First-principles data

Task: estimate the rev-vdW-DF2 result for the band of the scissor of NH2 bonded to Si (4 modes per cell) at the reacting site before the step N-H* + Hf(NMe2)4 → N-Hf(NMe2)3* + HNMe2 on (10-10)-oriented β-Si3N4 with 4.5 NH2 and 4.5 NH surface species per nm² (1.3 nm² cell) (remark: such values missed their lab check in r2SCAN+rVV10).
Answer: intensity-weighted mean harmonic frequency 1540 cm-1

Q: What does r2SCAN on HSE06 geometries give for Ta_Hf in ZrHfO4 (No. 7) (polar orthorhombic phase, Hf and Zr in alternate (001) planes, charge -2, spin 1/2, about C1 symmetry, nucleus: Zr with 7 O at 2.04 to 2.25 Å, 3.4 Å from the atom with the most spin) (remark: hardly checked against measurements for such a metal; this charge is never the stable one; the isotropic part lacks core polarization; in a test radical the isotropic part was over 25% off the all-electron value)?
A: The ⁹¹Zr dipolar hyperfine term T (A∥ = a_iso + 2T) is 0.88 MHz.

Q: What does r2SCAN+rVV10 give for the band of the N-C stretch of CH2 bonded to C and N (mixed with the C-C stretch of CH3 bonded to C; 2 modes per cell) at the reacting site after the step O-H* + Hf(NEtMe)4 → O-Hf(NEtMe)3* + HNEtMe on amorphous SiO2 with 4.1 OH per nm² (1.5 nm² cell) (remark: such values missed their lab check in r2SCAN+rVV10; one small patch, and a learned potential made the glass; the product may have lower forms)?
A: The lowest harmonic frequency in the band is 875 cm-1 and the harmonic wavenumber of the highest mode in the band is 885 cm-1.

Task: estimate the r2SCAN on r2SCAN+rVV10 geometries result for one He atom in amorphous MgSiO3 network (at one cell's lowest site, centred 2.37 Å from the nearest atom of the undisturbed glass, closest contact He to O 2.48 Å) (remark: not checked against measurements; a learned potential made the glass).
Answer: incorporation energy relative to the isolated gas species (negative if bound) 0.15 eV

Q: What does r2SCAN+rVV10 give for the reaction H* + H* → H2(g) (recombinative desorption) at two bonded surface atoms (In-H and As-H) on otherwise uncovered (110) surface of InAs (1.57 nm² cell)?
A: The d(H–H) at the TS (bond formed) is 1.13 Å, the TS bond length of the In–H bond that is cleaved is 1.87 Å, the TS bond length of the As–H bond that is cleaved is 1.81 Å and the lower bound on the imaginary vibrational wavenumber of the transition state is 1156 cm-1.

Task: estimate the PBEsol ΔSCF on r2SCAN+rVV10 geometries result for a C atom (bonded to H and 2 C, and to Al of the surface) of intact adsorbed phenol on bare RuAl(110) (coverage 1.00 per nm²) (remark: not checked against measurements).
Answer: core-level C 1s binding-energy shift (relative to C bonded to H and 2 C in gaseous phenol, a mean over 2 such atoms, after adding the adsorbate-free surface's work function) -1.13 eV

Task: estimate the harmonic transition-state theory on r2SCAN+rVV10//rev-vdW-DF2 result for the reaction CH3C(CH2)NCCH3* → CH3CNC(CH2)CH2* + H* on Co/Si-terminated CoSi2(110) (remark: the same calculation in rev-vdW-DF2 missed its lab check on barriers; the surface itself rearranges).
Answer: log₁₀ of the forward rate constant kf (s⁻¹) at 200 °C 9.8, log₁₀ of the forward rate constant kf (s⁻¹) at 300 °C 10.4, log₁₀ of the forward rate constant kf (s⁻¹) at 400 °C 10.8 and log10 kb (s⁻¹ per site, unit coverages) at 300 °C 8.9

Task: estimate the RPBE ΔSCF on r2SCAN+rVV10 geometries result for a C atom (bonded to 3 H and N; one of 4 alike) of intact adsorbed W(NtBu)2(NMe2)2 on adsorbate-free Cu (111) facet (coverage 0.67 per nm²) (remark: not checked against measurements).
Answer: core-level C 1s binding-energy shift (relative to C bonded to 3 H and N in gaseous W(NtBu)2(NMe2)2, after adding the adsorbate-free surface's work function) -0.70 eV

Q: What does r2SCAN+rVV10 give for the reaction Zr-O + NH3 → Zr-NH2 + H-O of one molecule with one Zr-O bond in amorphous Zr2Al2O7 (at one 2.02 Å bond picked as typical, with the attacked Zr bonded to 7 O, and the leaving O to 1 Al and 2 Zr at angles of 106° and 121° to the bond, at the transition state) (remark: a learned potential made the glass; other bonds change too; the attacked bond doesn't fully break)?
A: The QTAIM charge of the attacked Zr center is 2.65 e, the Bader charge of the leaving oxygen is -1.40 e, the net atomic charge of the molecule's N from Bader analysis is -1.49 e and the Bader charge of the transferred hydrogen is 0.57 e.

Task: estimate the rev-vdW-DF2 result for HCOOH* → HCO* + OH* on C2H5/Ru(10-15) (C2H5 precoverage = 5.9 nm⁻²) (1.35 nm² cell) (remark: this method missed its lab check on clean surfaces' barriers; the layer has a lower arrangement that the search missed; the barrier may be too high, as the path starts above the reactants' lowest state; the layer rearranges into a higher form than its reference, and a lower one may exist; the search may have missed a lower arrangement of the layer; any barrier to entering the layer is left out).
Answer: Ea,app (from the gas-phase reactant) 0.22 eV

Q: What does HSE06 on r2SCAN geometries give for a Ga atom (bonded to 4 O at 1.79 to 2.00 Å) in amorphous In-Ga-Zn oxide (In:Ga:Zn = 1:1:2) (defect-free, quenched sample 7) (remark: such values missed their lab check; a learned potential made the glass)?
A: The NQCC C_Q for Ga-71 is 28.9 MHz.

Task: estimate the r2SCAN meta-GGA result for an In atom (bonded to 5 O; 3.46 Å from the defect) at an O vacancy with one H 2.5 Å away (charge -1; as H on metal; the missing O was bonded to 2 In and 1 Ga; the metals nearest to the vacant site are In at 1.4 Å, Ga at 1.6 Å, In at 2.2 Å, In at 3.2 Å and In at 3.5 Å) in a-InGaZnO (In:Ga:Zn = 10:1:1) (remark: not checked against measurements; a learned potential made the glass; metals trap two of the electrons, and in HSE06 such forms are almost never as stable as charge +1; without the cell's charged background, about 0.2 eV higher per unit of positive charge; with the core hole its sign may differ).
Answer: initial-state contribution to the In 1s binding energy shift from the average over In atoms in the defect-free film 0.11 eV and initial-state indium 1s core-electron binding energy minus that of the same atom without the defect 0.05 eV

Q: What does HSE06 (partly with r2SCAN force constants) + T-matrix and Boltzmann transport give for Cd_In in cubic In2O3 (C2-symmetric In site, charge -1, no free-carrier scattering, 1e20 defects/cm³) (remark: the same calculation in r2SCAN missed its lab check on dopants that give free carriers; the defect's scattering is probably a little low)?
A: The phonon thermal conductivity at room temperature with mean free paths limited to 20 nm by boundary scattering is 3.67 W/(m K), the phonon thermal conductivity at room temperature with mean free paths limited to 100 nm by boundary scattering is 6.02 W/(m K) and the phonon thermal conductivity at room temperature with mean free paths limited to 1000 nm by boundary scattering is 9.97 W/(m K).

Q: What does DFT-LDA give for tetragonal (P42/nmc) HfO2 with N on 3.12% of the anion sites and compensating vacancies on 1.56% of the O sites (clamped to the polar phase's (001) plane at -2% biaxial strain, in its own lowest orientation, Hf32O61N2 cell) (remark: the same calculation in r2SCAN+rVV10 missed its lab check; the tetragonal cell is distorted, and is tetragonal only on average)?
A: The film energy relative to the polar orthorhombic phase (Pca2_1) film is 38.5 meV per formula unit.

Task: estimate the HSE06 on r2SCAN+rVV10 geometries result for monoclinic (P21/c) Hf0.75Zr0.25O2 with Ge on 3.12% of the cation sites (stress-free, one quasi-random Hf23Zr8GeO64 cell) (remark: not checked against measurements).
Answer: energy referenced to the polar Pca21 structure -65.3 meV per formula unit

Task: estimate the RPBE//rev-vdW-DF2 result for the reaction Ir(Me-amd)(CO)2* → Ir(CO)2* + Me-amd* on Ir(111) precovered with 15.5 Zn per nm² (1.61 nm² cell, Me-amd: N,N'-dimethylacetamidinate) (remark: DFT didn't follow the whole path; the reactant is unbound in this method, so this means little).
Answer: activation energy from the adsorbed reactant 0.42 eV

Task: estimate the PBE0-D3(BJ)//ωB97X-D3(BJ) result for the pre-reactive complex for gas-phase ligand exchange between HfCl4 and In(CH3)3 to form Hf(CH3)Cl3 and In(CH3)2Cl (singlet) (remark: not checked against measurements).
Answer: H(298 K) − ΣH(free reactants, 298 K) -31.0 kJ/mol

Task: estimate the ωB97X-D3(BJ) result for the product complex of the gas-phase protolysis Ir(cod)Cp + CH3OH → Ir(CH3O)(cod) + CpH (singlet; cod: 1,5-cyclooctadiene).
Answer: H–C distance (bond formed in the reaction) 1.10 Å and Mayer bond order for the hydrogen–carbon bond established in the course of the reaction 0.92

Q: What does PBE0-D3(BJ)/SMD//B3LYP-D4 give for H2O2(aq) + Al(OH)2(NHAlCl2(H2O))(H2O)(aq) → AlCl2(OOH)(H2O)(aq) + Al(OH)2(NH2)(H2O)(aq) (undissociated molecules at 1 mol/L in pure water, no explicit solvent) (remark: checked against only a few measurements)?
A: The ΔrG(25 °C) is 0.4 kJ/mol.

Task: estimate the vdW-DF2 result for W(NtBu)2(NMe2)2 adsorbed on W(110), with half a layer of O in threefold hollows (2×1) (coverage 0.59 per nm², intact).
Answer: shortest bond length between an W atom of the adsorbate and an O atom of the surface 2.33 Å

Task: estimate the HSE06 hybrid DFT result for interstitial-type O defect near the boundary of non-crystalline HfO2 on non-crystalline InGaZnO4 (0.8 Å into the amorphous InGaZnO4 from interface 2, bonded to 1 Hf + 1 In + 1 O at charge +1, bonded to 1 Ga + 2 Hf at charge -2) (remark: one site in one model; one charge is only metastable; the glass itself may hold the carrier; includes a wider rearrangement of the stack; not converged with the cell's size; this method missed its lab check; includes rebonding).
Answer: ΔQ (0/-2) 37.3 amu^½ Å

Q: What does HSE06 band edges on the r2SCAN+rVV10 line-up give for a P42/nmc-phase ZrO2(100) slab between two N-terminated TiN(111) contacts held at the same potential (8 cation planes thick, clamped to the polar phase's lattice, pseudocubic indices, fourfold axis in the plane along the polar phase's long axis, rock-salt TiN strained to fit the film, abrupt single-domain model) (remark: this method missed its lab check; an electrode reconstructed)?
A: The mean electron SBH of the two contacts is 2.20 eV and the mean Schottky barrier for holes at the two interfaces is 3.54 eV.

Task: estimate the r2SCAN ΔSCF on r2SCAN+rVV10 geometries result for a Cl atom (bonded to Ta; Cl-Ta 2.31 Å) of intact adsorbed TaCl5 on clean monoclinic HfO2(001) slab (coverage 0.95 per nm²) (remark: not checked against measurements; the surface is metastable, as it has a lower form; at best metastable, as a reacted form is lower).
Answer: Cl 2p3/2 binding energy shift with respect to the mean Cl bonded to Ta in the free TaCl5 molecule (5 atoms) -1.47 eV, initial-state term of the Cl 2p3/2 core-level binding-energy shift relative to Cl with an Ta neighbour in gaseous TaCl5, averaged over 5 such atoms -0.34 eV and CLS_FS of Cl 2p3/2 with respect to Cl bonded to Ta in gaseous TaCl5, a mean over 5 such atoms -1.13 eV

Task: estimate the r2SCAN ΔSCF on r2SCAN+rVV10 geometries result for a Co atom (bonded to 5 C, and to 4 Mo of the surface) of intact adsorbed CoCp2 on bare Mo(110) (coverage 0.89 per nm²) (remark: not checked against measurements; partly dissociated, with a bond stretched by over 18%; less sure for a transition metal in a compound).
Answer: core-level Co 2p3/2 binding-energy shift (relative to Co bonded to 7 C in gaseous CoCp(CO)2, after adding the adsorbate-free surface's work function) -3.25 eV, initial-state part of the Co 2p3/2 shift (relative to Co bonded to 7 C in gaseous CoCp(CO)2, after adding the adsorbate-free surface's work function) -0.03 eV and final-state (screening) part of the Co 2p3/2 shift (relative to Co bonded to 7 C in gaseous CoCp(CO)2, after adding the adsorbate-free surface's work function) -3.22 eV

Q: What does transition-state theory on r2SCAN+rVV10 with RPBE's prefactor give for a single Ti atom adsorbed on Ni(111) at a biaxial strain of −1.5% (remark: not checked against measurements; only a scale, as the barrier is under 3 kT)?
A: The site-to-site jump frequency per path along the easiest direction at 250 °C is 3.3e+11 s⁻¹ and the site-to-site jump frequency per path along the easiest direction at 400 °C is 5.3e+11 s⁻¹.

Task: estimate the r2SCAN ΔSCF on r2SCAN+rVV10 geometries result for a surface N atom (bonded to 5 Ti, and to Ti of the adsorbate; 0.1 Å above the adsorbate-free surface's top heavy atom) beside the adsorbed product of the step TiCl4 → TiCl3* + Cl* on clean TiN(100) surface (coverage 0.86 per nm²) (remark: its lab check passed, but had no case like this; not fully relaxed in its magnetic state; the product may have lower forms).
Answer: N 1s binding energy (referenced to the Fermi level, calibrated to one measured line) 397.39 eV, EB(N 1s) − EB(substrate N 1s) 0.17 eV, N 1s core-level shift excluding final-state screening, relative to the same line of the substrate 0.24 eV and N 1s final-state shift vs. the substrate line -0.07 eV

Q: What does r2SCAN+rVV10//rev-vdW-DF2 give for the Si2Cl6* → SiCl2SiCl3* + Cl* step on Si-terminated NbSi2(10-12) at a N(CH3)2 precoverage of 3.3 nm⁻² (1.53 nm² cell) (remark: the same calculation in rev-vdW-DF2 missed its lab check on clean surfaces' barriers; the layer rearranges into a higher form than its reference, and a lower one may exist; the search may have missed a lower arrangement of the layer; getting through the layer probably has a higher barrier; it binds differently on the clean surface)?
A: The TS energy shift, covered minus clean surface, gas-referenced is -0.46 eV.

Q: What does HSE06 on r2SCAN geometries give for a Ga atom (bonded to 5 O at 1.85 to 2.30 Å) in amorphous indium-gallium oxide (1:5 In:Ga) (defect-free, quenched sample 6) (remark: such values missed their lab check; a learned potential made the glass; the sign means little, as η is near 1)?
A: The NQCC C_Q for Ga-71 is -10.3 MHz.

Q: What does PBE0-D3(BJ)/SMD//B3LYP-D4 give for Ge–Ge bond oxidation in GeH2(OH)-GeH3 (a germanium cluster model) by H2SO5 in aqueous solution (3 further explicit waters, etchant at 1 mol/L, its parts already together, multistep oxidation) (remark: this method missed its lab check; B3LYP-D4 and ωB97M-V disagree, so the saddle may be misplaced; ωB97M-V's barriers for Ge and SiGe are far above those from measured etch rates)?
A: The activation free energy at 25 °C (largest rise from the reactants or any earlier minimum) is 94.2 kJ/mol and the per-bond log10 TST rate (rate in s⁻¹) for 1 M preassociated etchant at T = 25 °C is -3.7.

Task: estimate the ωB97M-V/SMD//B3LYP-D4 result for the intermediate in the aqueous cleavage of the Si-C bond of SiF3-C6H5 (a cluster model of a low-k film, as made or after a plasma) by water (3 further explicit waters, in pure water, associative path; at this point: adduct).
Answer: bond order (Wiberg) of the Si–C linkage to the departing fragment 0.73, q_IAO(central Si) 1.95 e, IAO atomic charge on the departing C atom -0.45 e and Wiberg bond order of the new Si–O bond 0.39

Q: What does PBEsol on r2SCAN geometries give for Ru-site Si in amorphous Ru46W28N26 (mean over sites) (remark: not checked against measurements; a learned potential made the glass; only 2 sites gave a value; sites were chosen for an easy hop of the host's atom)?
A: The vacancy-mediated migration barrier into an adjacent Ru vacancy is 0.53 eV.

Task: estimate the r2SCAN+rVV10 result for a bilayer of α-In2Se3-type Al2Te3 (fourfold side up) on α-In2Se3-type Al2Te3 (fourfold side down) midway between AbBcA BaCcB and AbBcA CbAaC stacking (sites lettered from the bottom, anions in capitals) (remark: not checked against measurements).
Answer: relative stacking energy (AbBcA BaCcB set to zero) 18.52 meV per unit cell and perpendicular distance between facing atomic planes of neighbouring layers 3.670 Å